With PET-OMat-S (machine-learned potential), we obtain for Mg3LaY2Ag3 (Amm2) a formation enthalpy of -0.28 eV/atom.

With r²SCAN+D3(BJ)-ATM, we obtain for the neutral V_O defect (6-fold site) in CaZnO2 (Pnma, no. 62) (32-atom cell) a calculated width of the largest electronic gap close to EF of 1.913 eV and a calculated HOMO-LUMO gap of 1.913 eV.